First-principles data

Within r²SCAN, orthorhombic PtGe2 (platinum germanide) in Pnnm is found to have a shear modulus of elasticity of 61 GPa and a Young's modulus (Y) of 158 GPa.
tetragonal KBa4Be4V2O6(BO3)4ICl2 in P4_2nm was studied in GGA-PBEsol, where its shear modulus of elasticity equals 30 GPa and its Young's modulus (Y) equals 74 GPa.
Within r²SCAN+rVV10, orthorhombic CdSnSe3 (cadmium tin selenide) in C222_1 is found to have a shear modulus of elasticity of 12 GPa and a Young's modulus (Y) of 30 GPa.
Within r²SCAN, monoclinic Cs4Hg3ZnIn2Ga2Te12 in C2/c is found to have a shear modulus of elasticity of 9 GPa and a Young's modulus (Y) of 23 GPa.
Within r²SCAN, L21 Ru2TiAl is found to have a shear modulus of elasticity of 98 GPa and a Young's modulus (Y) of 257 GPa.
monoclinic Lu2Be2CoAlO8 in P2_1/c was studied in r²SCAN, where its shear modulus of elasticity equals 94 GPa and its Young's modulus (Y) equals 243 GPa.
monoclinic K2Se5 (potassium selenide) in C2/m was studied in r²SCAN+rVV10, where its shear modulus of elasticity equals 12 GPa and its Young's modulus (Y) equals 32 GPa.
monoclinic Na6Cu3Ti2GeO12 in Pc was studied in r²SCAN+U, where its shear modulus of elasticity equals 22 GPa and its Young's modulus (Y) equals 61 GPa.
Within r²SCAN, orthorhombic Ti2NbSi (titanium niobium silicide) in Cmcm is found to have a shear modulus of elasticity of 77 GPa and a Young's modulus (Y) of 198 GPa.
Within r²SCAN+rVV10, tetragonal CdZnGe2As4 in I-4 is found to have a shear modulus of elasticity of 37 GPa and a Young's modulus (Y) of 93 GPa.
Lu3Mg2AlTi2O12 in I41/acd was studied in r²SCAN, where its shear modulus of elasticity equals 80 GPa and its Young's modulus (Y) equals 207 GPa.
tetragonal SrRh2B2 (strontium rhodium boride) in I4/mmm was studied in GGA-PBEsol, where its shear modulus of elasticity equals 67 GPa and its Young's modulus (Y) equals 164 GPa.
rhombohedral Na3Li(CN2)2 in R-3 was studied in r²SCAN, where its shear modulus of elasticity equals 17 GPa and its Young's modulus (Y) equals 44 GPa.
Lu5Co3 in P4/ncc was studied in r²SCAN, where its shear modulus of elasticity equals 22 GPa and its Young's modulus (Y) equals 59 GPa.
Within r²SCAN, hexagonal TaW3C4 (tantalum tungsten carbide) in P-6m2 is found to have a shear modulus of elasticity of 248 GPa and a Young's modulus (Y) of 609 GPa.
Within r²SCAN, johachidolite CaAlB3O7 is found to have a shear modulus of elasticity of 130 GPa and a Young's modulus (Y) of 319 GPa.